First-principles data

crystal, symmetry, functional, calculated band gap [eV], measured
NbI3F2, P21/m, HSE06, 1.53, -
Cs4Mn3Br12, Cmmm, r2SCAN+U, 0.19, -
Ag2HgSnS4, P-42c, HSE06, 1.03, Ag2HgSnS4 (orthorhombic): band gap 1.45 eV (77 K)
orthorhombic BaH2, -, HSE06, 3.83, -
C3O3N3Cl3, Cmcm, r2SCAN+D4, 3.53, -
LiVI3, R3c, r2SCAN, 1.68, -
Hf6PoTe2, P6_3/mcm, r2SCAN, 0.00, -
Li3CuO3, P4_2/mnm, DD-r2SCANH with spin-orbit coupling, 3.64, "Li3CuO3 (phase not stated): band gap 0.88 eV (298 K, n-type)"